According to DFT (PBE), monoclinic Ta<sub>4</sub>NbTiC<sub>4</sub> (tantalum niobium titanium carbide) [C2/m] has a density of 11.93 g/cm³, a mean distance to the nearest neighbour of 2.172 Å, a lattice constant a of 14.98 Å, a lattice constant b of 3.141 Å, a lattice constant c of 5.441 Å and a β of the conventional cell of 96.95 °. According to DFT (PBEsol), hexagonal hafnium mononitride [P6<sub>3</sub>/mmc] has a density of 13.57 g/cm³, a mean distance to the nearest neighbour of 2.280 Å, a lattice constant a of 3.116 Å, a lattice constant c of 5.600 Å and a shortest distance from Hf to another atom of 2.280 Å. As measured, HfN (Fm-3m) has a density of 14 g/cm³. According to DFT-LDA, Rb2TeCl6 [Fm-3m] has a density of 3.545 g/cm³, a mean distance to the nearest neighbour of 2.730 Å, a lattice constant a of 9.858 Å and a mean distance from the Rb site to its 12 nearest neighbours of 3.486 Å. When it is measured, the density is 3.16 g/cm³ (K2PtCl6 type, 298 K, under carbon tetrachloride, pycnometry) and a = 10.233 Å (K2PtCl6 type, single crystal, Weissenberg and precession X-ray). According to DFT (PBEsol), Hg3S2Se [I-4m2] has a density of 7.757 g/cm³, a mean distance to the nearest neighbour of 2.570 Å, a lattice constant a of 4.224 Å, a lattice constant c of 17.87 Å and a mean distance from the Hg site to its 4 nearest neighbours of 2.585 Å. According to DFT (PBEsol), monoclinic ordered CdS<sub>0.75</sub>Se<sub>0.25</sub> [Pm] has a density of 5.073 g/cm³, a mean distance to the nearest neighbour of 2.534 Å, a lattice constant a of 6.792 Å, a lattice constant b of 4.167 Å, a lattice constant c of 7.225 Å and a β of the conventional cell of 90.04 °. At the DFT (PBE) level, monoclinic W-Pt compound W<sub>3</sub>Pt [P2/m] shows a density of 19.26 g/cm³, a mean distance to the nearest neighbour of 2.680 Å, a lattice constant a of 5.396 Å, a lattice constant b of 4.433 Å, a lattice constant c of 5.553 Å and a β of the conventional cell of 104.2 °. At the DFT (PBE) level, rhombohedral GeO<sub>8</sub>Si<sub>2</sub>Zr [R3m] shows a density of 2.255 g/cm³, a mean distance to the nearest neighbour of 1.660 Å, a lattice constant a of 5.608 Å, a lattice constant c of 28.22 Å and a mean distance from the Zr site to its 4 nearest neighbours of 1.936 Å. According to r2SCAN meta-GGA, monoclinic ordered PbSe<sub>0.5</sub>Te<sub>0.5</sub> [P2/m] (P4/mmm atomic arrangement) has a density of 7.961 g/cm³ and a mean distance to the nearest neighbour of 3.186 Å. At the DFT (PBEsol) level, orthorhombic SnPbGe<sub>2</sub> (tin lead germanide) [Pmm2] shows a density of 6.515 g/cm³, a mean distance to the nearest neighbour of 2.617 Å, a lattice constant a of 4.303 Å, a lattice constant b of 4.408 Å, a lattice constant c of 6.331 Å and a mean distance from the Pb site to its 4 nearest neighbours of 2.791 Å. According to DFT (PBEsol), hexagonal Sc<sub>2</sub>InGaSe<sub>6</sub> (scandium indium gallium selenide) [P-6m2] has a density of 4.927 g/cm³, a mean distance to the nearest neighbour of 2.618 Å, a lattice constant a of 4.276 Å, a lattice constant c of 15.93 Å and a mean distance from the Se site to its first shell of neighbours of 2.648 Å. At the DFT (PBEsol) level, Sr2TiTaO6 [P4/mmm] shows a density of 6.647 g/cm³, a mean distance to the nearest neighbour of 2.126 Å, a lattice constant a of 3.967 Å, a lattice constant c of 7.940 Å and a mean distance from the Ta site to its 6 nearest neighbours of 1.984 Å. At the DFT (PBE) level, trigonal InVC<sub>2</sub> (indium vanadium carbide) [P3m1] (P3m1 ordering, 40% unlike pairs) shows a density of 5.573 g/cm³, a mean distance to the nearest neighbour of 1.986 Å, a lattice constant a of 3.470 Å and a lattice constant c of 21.69 Å. According to DFT (PBE), tetragonal lead titanium oxide [I4/mcm] has a density of 8.054 g/cm³, a mean distance to the nearest neighbour of 2.132 Å, a lattice constant a of 5.606 Å, a lattice constant c of 7.953 Å and a shortest distance from Pb to another atom of 2.714 Å. As measured, PbTiO3 (P4mm) has a density of 7.9 g/cm³ (single crystal). According to rev-vdW-DF2, trigonal GeS<sub>2</sub>Se<sub>4</sub>Sn<sub>2</sub> [P3m1] has a density of 5.286 g/cm³, a mean distance to the nearest neighbour of 2.645 Å, a lattice constant a of 3.727 Å, a lattice constant c of 18.02 Å and a mean distance from the Ge site to its 6 nearest neighbours of 2.619 Å. According to DFT (PBEsol), CaMnSbBr [Pmm2] (remark: not the ground state) has a density of 4.492 g/cm³, a mean distance to the nearest neighbour of 2.748 Å, a lattice constant a of 4.417 Å, a lattice constant b of 5.469 Å, a lattice constant c of 4.540 Å and a mean distance from the Sb site to its 6 nearest neighbours of 3.036 Å. At the DFT (PBEsol) level, rhombohedral InGaTe<sub>3</sub> (indium gallium telluride) [R32] shows a density of 6.367 g/cm³, a mean distance to the nearest neighbour of 2.831 Å, a lattice constant a of 7.253 Å, a lattice constant c of 19.49 Å and a mean distance from the Te site to its 4 nearest neighbours of 2.899 Å.